Calculated properties

crystal  symmetry  case  method  remark  result
hexagonal ZrCuAl(10-10) slab  P-62m, no. 189  17.0 Å thick  r²SCAN+D3(BJ)-ATM  -  electronic density of states near the Fermi level (within about 0.2 eV) 0.644 states/eV per atom
Ti3WNi2  P4/mmm  -  DFT-PBEsol  -  electronic density of states near the Fermi level (within about 0.2 eV) 1.156 states/eV per atom; shear modulus (VRH average) 56.71 GPa; modulus of elasticity (Hill average) 153.8 GPa; single-crystal elastic constant C11 251.1 GPa; single-crystal elastic constant C12 164.3 GPa; single-crystal elastic constant C13 134.0 GPa
monoclinic VIr8Ni2(100) slab  C2/m, no. 12  19.5 Å thick  DFT-HSE06  -  electronic density of states near the Fermi level (within about 0.2 eV) 0.673 states/eV per atom
tetragonal Rh3Ga(100) slab  I4/mmm, no. 139  3.8 Å thick  DFT (LDA)  -  electronic density of states near the Fermi level (within about 0.2 eV) 1.588 states/eV per atom
In6Sn  R-3  (10-10) surface, 8.1 Å film  MGGAC  doubtful  electronic density of states near the Fermi level (within about 0.2 eV) 0.349 states/eV per atom
Ni2AgIn2  P-3m1  (10-10) surface, 11.2 Å film  r²SCAN+rVV10  -  electronic density of states near the Fermi level (within about 0.2 eV) 0.562 states/eV per atom
tetragonal Hf5C4N(110) slab  I4/m, no. 87  10.3 Å thick  DFT-HSE06  -  electronic density of states near the Fermi level (within about 0.2 eV) 0.122 states/eV per atom
tetragonal MoRh2Zn(110) slab  P4/mmm, no. 123  7.9 Å thick  DFT-PBEsol  -  electronic density of states near the Fermi level (within about 0.2 eV) 0.759 states/eV per atom
Y3Ge2  P4/mbm  (101) surface, 5.5 Å film  r²SCAN+SOC  -  electronic density of states near the Fermi level (within about 0.2 eV) 0.924 states/eV per atom
orthorhombic MoPtPd(010) slab  Imm2, no. 44  9.8 Å thick  DFT-PBEsol  -  electronic density of states near the Fermi level (within about 0.2 eV) 0.970 states/eV per atom
cubic Ni2Si(111) slab  Fm-3m, no. 225  9.1 Å thick  DFT-PBEsol  -  electronic density of states near the Fermi level (within about 0.2 eV) 0.520 states/eV per atom
cubic MgPd2Ga  Fm-3m, no. 225  -  BLYP  -  electronic density of states near the Fermi level (within about 0.2 eV) 0.379 states/eV per atom; mean Fermi speed 9.037 10⁵ m/s
tetragonal TaMo(110) slab  I4/mmm, no. 139  14.4 Å thick  DFT-HSE06  -  electronic density of states near the Fermi level (within about 0.2 eV) 0.673 states/eV per atom
YB  Cmcm  (100) surface, 5.3 Å film  DFT-PBEsol  -  electronic density of states near the Fermi level (within about 0.2 eV) 0.770 states/eV per atom
monoclinic NbMo2S2Se4  Cm, no. 8  2D sheet, 2-layer  r²SCAN+D3(BJ)  -  electronic density of states near the Fermi level (within about 0.2 eV) 0.422 states/eV per atom
PdNiAuIn2  P3m1  (11-20) surface, 6.5 Å film  r²SCAN+rVV10  -  electronic density of states near the Fermi level (within about 0.2 eV) 0.499 states/eV per atom
tetragonal ZrPd5Ag2(100) slab  I4/mmm, no. 139  10.1 Å thick  DFT-HSE06  -  electronic density of states near the Fermi level (within about 0.2 eV) 0.185 states/eV per atom
orthorhombic RuB2(110) slab  -  4.9 Å thick  DFT (LDA)  -  electronic density of states near the Fermi level (within about 0.2 eV) 0.411 states/eV per atom
Ca3YHf2As6  C2/m  (010) surface, 17.8 Å film  r²SCAN+SOC  -  electronic density of states near the Fermi level (within about 0.2 eV) 0.337 states/eV per atom
PtPdCu2  -  (110) thin film, approximately 8 Å thick, with Au on the outermost Cu sites  DFT-r2SCAN  doubtful  electronic density of states near the Fermi level (within about 0.2 eV) 0.874 states/eV per atom
MgZr2Mo  P4/mmm  (110) surface, 9.6 Å film  DFT-r2SCAN  -  electronic density of states near the Fermi level (within about 0.2 eV) 1.078 states/eV per atom
La3Pt3Ni  Imm2  (100) surface, 10.1 Å film  DFT-r2SCAN  -  electronic density of states near the Fermi level (within about 0.2 eV) 0.625 states/eV per atom
monoclinic Rh4Co(100) slab  C2/m, no. 12  11.4 Å thick  PBEsol+SOC  -  electronic density of states near the Fermi level (within about 0.2 eV) 1.560 states/eV per atom; max. atomic spin moment ms 1.758 μ_B; max. abs. orbital moment on a single atom 0.100 μ_B
monoclinic Ir2In5(001) slab  C2/c, no. 15  11.4 Å thick  DFT-HSE06  -  electronic density of states near the Fermi level (within about 0.2 eV) 0.286 states/eV per atom